crystal  system  method  remark  result
GaN  N-site vacancy (V_N), net spin 0 μB at charge +3 and 1 μB at charge +2  r²SCAN + one-dimensional multiphonon theory with HSE06 coupling  one charge is never the lowest (negative U); one charge would lose its carrier to a band; from an extrapolated curve; other routes probably dominate; such values missed their lab check badly, and real capture can be far faster  electron capture cross section by direct multiphonon emission at room temperature for the defect in charge state +3 6.2e-20 cm²
baddeleyite-type HfO2  Re substituting for Hf (Re_Hf), net spin 1 μB at charge -2 and 0 μB at charge -3, in a metastable form at charge -2  HISS + one-dimensional multiphonon theory with HSE06 coupling  one charge is never the lowest (negative U); such values missed their lab check badly, and real capture can be far faster  electron capture cross section by direct multiphonon emission at room temperature for the defect in charge state -2 2.2e-18 cm²